{"compound": "Sn2Ni4SeS5", "space_group": "Cm", "method": "rev-vdW-DF2", "remark": "doubtful: it includes the strain energy of another functional's geometry", "mixing energy relative to SnNi₂Se₃ and SnNi₂S₃ in the P3̄m1 structure [meV per atom]": 2.349}